Computed values

crystal	symmetry	system	functional	result	lab value
zinc-blende SnGe	-	under biaxial strain of +3% in the (001) plane	PET-OMAD-S (machine-learned potential)	softest optical mode frequency at q = 0 (negative if unstable) 215.6 cm-1	-
Gd$_2$IrGa$_3$	P6$_3$/mmc	-	PBE+U	magnetization M 2.4 μB per atom	-
scandium aluminate	R3c	under biaxial strain of +3% in the (0001) plane	HSEsol	calculated bandgap 6.2 eV	-
delafossite silver indium oxide	-	-	PBE+D3(BJ)	calculated bandgap 0.3 eV	band gap = 1.92 eV (α, delafossite)